Computed values

At the r2SCAN on HSE06 geometries level, a La–Y defect pair (La$_\text{Zr}$–Y$_\text{Zr}$) in monoclinic ZrO$_{2}$ (P2$_{1}$/c, no. 14) (charge -1, spin 1/2, about C1 symmetry, nucleus: Zr with 7 O at 2.04 to 2.34 Å, 4.02 Å from the atom with the most spin) (remark: this charge is never the stable one) shows a ⁹¹Zr quadrupole coupling constant C$_{Q}$ of 29.4 MHz and an atomic spin population (Voronoi partitioning) of 0.006 electrons.

At the r2SCAN on HSE06 geometries level, a La–vacancy defect pair (La$_\text{Hf}$–V$_\text{O}$) in ordered Hf$_{0.5}$Zr$_{0.5}$O$_{2}$ (Pc, no. 7) (polar orthorhombic phase, Hf and Zr in alternate (001) planes, charge 0, spin 1/2, on the O site with 2 Hf and 1 Zr at a mean 2.11 Å, about C1 symmetry, nucleus: Zr with 6 O at 2.04 to 2.23 Å, with the most spin) shows a ⁹¹Zr quadrupole coupling constant C$_{Q}$ of -51.2 MHz and an atomic spin population (Voronoi partitioning) of 0.305 electrons.